DFT results

Ir atom inserted into amorphous HfSiO4, charge state +1, averaged over cells by r2SCAN meta-GGA (remark: a learned potential made the glass) => E_strain of the glass (initial state of migration) 1.99 eV